First-principles data

Crystal, System, Theory, Remark, "Calculated hole-induced band gap change in the pristine host (jellium model, equal carrier density) [eV]", Shift of the absorption edge to higher energy in the dopant-free host with the same number of holes in jellium [eV], Optical effective mass of the undoped host with the same number of holes in a jellium background [m₀], "Unscreened plasma frequency ħω_p (undoped host, same hole density, compensating jellium) [eV]"
"InP:Mg (F-43m, N_Mg = 6.1×10²⁰ cm⁻³, 3.12% of In sites)", "neutral dopant repeated periodically, cell clamped at the dopant-free r2SCAN+rVV10 lattice, SO coupling ignored", TASK on r²SCAN geometries, the same calculation in HSE06 missed its lab check, 0.015, 0.343, 0.500, 1.30